MACE-MPA-0 (machine-learned potential) predicts that GaAlNP (space group Pmm2, #25) (under biaxial strain of +0.5% in the (010) plane) has an energy relative to the unstrained cell of 0.437 meV/atom and a mean in-plane stress, positive in tension of 0.917 GPa. DFT-PBE predicts that Mn6SnGeC2 (space group P4/mmm) (-1.5% biaxial strain in the (001) plane) has a calculated band gap of 0.00 eV.